{"formula": "ilmenite-type calcium metastannate", "case": "-2% biaxial strain in the (0001) plane", "xc": "GGA-PBEsol", "strain energy Es [meV per atom]": 9.973, "mean biaxial stress (tension positive) [GPa]": -6.072}
{"formula": "Na2CdSiSe2Te2", "sg": "C2", "xc": "SCAN+rVV10", "hole effective mass (harmonic mean over directions) [mₑ]": 0.997}
{"formula": "In2ZrN2", "sg": "R-3m", "xc": "DFT-LDA", "remark": "doubtful: the gap is so narrow that the bands may be inverted", "effective mass of electrons [mₑ]": 3.35}
{"formula": "NbPt2", "sg": "I4/mmm", "xc": "GGA-PBEsol", "DOS within ~0.2 eV of EF [states/eV per atom]": 0.480, "Fermi velocity averaged over the Fermi surface [10⁵ m/s]": 4.661, "arithmetic mean of the Voigt and Reuss shear moduli [GPa]": 70.15, "modulus of elasticity (Hill average) [GPa]": 193.2, "elastic modulus C11 [GPa]": 303.3, "elastic modulus C12 [GPa]": 283.3}
{"formula": "Pb2C", "sg": "I-4m2", "xc": "GGA-PBEsol", "remark": "without LO-TO splitting", "maximum zone-center phonon frequency (no LO-TO splitting) [cm^-1]": 520}
{"formula": "IrCuIn2", "sg": "Pmmm", "xc": "PET-MAD-S 1.6 (machine-learned potential)", "arithmetic mean of the Voigt and Reuss shear moduli [GPa]": 45.57, "modulus of elasticity (Hill average) [GPa]": 122.7, "Poisson's ratio (Hill)": 0.346, "longitudinal acoustic velocity (polycrystalline average) [km/s]": 3.992, "polycrystalline transverse sound velocity [km/s]": 1.938, "Debye temperature ΘD from the average sound velocity [K]": 254.1}
{"formula": "IrRh3", "sg": "Pmmm", "xc": "r2SCAN+SOC", "ΔHf [eV atom⁻¹]": 0.0}
{"formula": "K2AgSb", "sg": "Cmcm", "case": "-0.75% uniaxial strain along [100]", "xc": "r2SCAN+SOC", "calculated band gap [eV]": 1.4}
{"formula": "Cu2CdSiSSe3", "sg": "Cm", "case": "+1.6% uniaxial strain along [100]", "xc": "PBE0", "remark": "without LO-TO splitting", "maximum zone-center phonon frequency (no LO-TO splitting) [cm^-1]": 475}
{"formula": "Ba2CaSe3", "sg": "P-3m1", "xc": "DFT-LDA", "volume per atom [Å3/atom]": 31}
{"formula": "Al2B2P3As", "sg": "P3m1", "xc": "BEEF-vdW", "volume per atom [Å3/atom]": 17}
{"formula": "ZnBr3", "sg": "C2", "xc": "r2SCAN meta-GGA", "remark": "doubtful", "effective mass of electrons [mₑ]": 6.24}